Computed values

PBEsol+D3(BJ)-ATM+SOC gives AlBeGaTe4 (I-4, No. 82) (+1.6% biaxial strain in the (001) plane) a volume of 27.3 Å³/atom.
DFT-PBEsol gives S3Y2 (P-3m1, No. 164) a lowest optical phonon at the zone centre (negative if imaginary) of 91.07 cm⁻¹, a mean electronic relative permittivity of 7.467 and a long-wavelength refractive index (mean over directions) of 2.733. Experimentally, S3Y2 (P21/m) has a refractive index of 2.61 (at 589 nm, only one index listed).